Simulation summary

Formula; Symmetry; System; Functional; Result
monoclinic AgCu3Ga6O9; P2_1/m; wavelength: 633, thickness: 10; r2SCAN meta-GGA; "difference in reflectivity between polarization directions at a wavelength of 633 nm 36 points; spectrally averaged (400–700 nm) volume-normalised absorption of a small nanosphere in water 26.0 μm² per μm³; spectrally averaged (700–1350 nm) volume-normalised absorption of a small nanosphere in water 27.4 μm² per μm³; mean imaginary relative permittivity ε″ due to interband transitions in the 800–2500 nm range 8.2"
rhombohedral LiZr3C2O2; R-3m; wavelength: 633, thickness: 10; r2SCAN meta-GGA; difference in reflectivity between polarization directions at a wavelength of 633 nm 13 points
tetragonal Hf4ON4; I4/m; wavelength: 633, thickness: 10; r2SCAN meta-GGA; difference in reflectivity between polarization directions at a wavelength of 633 nm 45 points
orthorhombic RbK2PtGe4; Pmmn; wavelength: 633, thickness: 10; r2SCAN+rVV10; difference in reflectivity between polarization directions at a wavelength of 633 nm 33 points
cubic YbRhH3; Pm-3m; wavelength: 633, thickness: 10; r2SCAN meta-GGA; difference in reflectivity between polarization directions at a wavelength of 633 nm 0 points
rhombohedral Li2Mg5Hf10N16; R-3m; wavelength: 633, thickness: 10; r2SCAN meta-GGA; difference in reflectivity between polarization directions at a wavelength of 633 nm 48 points
rhombohedral Li3BaCu2Si2; R-3m; wavelength: 633, thickness: 10; r2SCAN meta-GGA; difference in reflectivity between polarization directions at a wavelength of 633 nm 13 points
rhombohedral In2NbS2; R3m; wavelength: 633, thickness: 10; r2SCAN meta-GGA; difference in reflectivity between polarization directions at a wavelength of 633 nm 24 points
tetragonal SrPd2As2; I4/mmm; wavelength: 633, thickness: 10; DFT (PBEsol); "difference in reflectivity between polarization directions at a wavelength of 633 nm 34 points; spectrally averaged (400–700 nm) volume-normalised absorption of a small nanosphere in water 22.4 μm² per μm³; spectrally averaged (700–1350 nm) volume-normalised absorption of a small nanosphere in water 8.6 μm² per μm³; mean imaginary relative permittivity ε″ due to interband transitions in the 800–2500 nm range 15.1"
rhombohedral SrYS2; R-3m; wavelength: 633, thickness: 10; DFT (PBEsol); "difference in reflectivity between polarization directions at a wavelength of 633 nm 10 points; spectrally averaged (400–700 nm) volume-normalised absorption of a small nanosphere in water 11.5 μm² per μm³; spectrally averaged (700–1350 nm) volume-normalised absorption of a small nanosphere in water 35.3 μm² per μm³; mean imaginary relative permittivity ε″ due to interband transitions in the 800–2500 nm range 3.8"
Li2Mg4Hf9N14; P-3m1; wavelength: 633, thickness: 10; r2SCAN meta-GGA; difference in reflectivity between polarization directions at a wavelength of 633 nm 87 points
rhombohedral PbMgTa2O6; R3; wavelength: 633, thickness: 200; DFT (PBEsol); difference in reflectivity between polarization directions at a wavelength of 633 nm 7 points
Li15Cu8Ge6; R-3m; wavelength: 633, thickness: 10; r2SCAN meta-GGA; "difference in reflectivity between polarization directions at a wavelength of 633 nm 13 points; CIELAB a* − b* -41"
half-Heusler MgPdSb; -; wavelength: 633, thickness: 10; DFT (PBEsol); "difference in reflectivity between polarization directions at a wavelength of 633 nm 0 points; CIELAB a* − b* 33"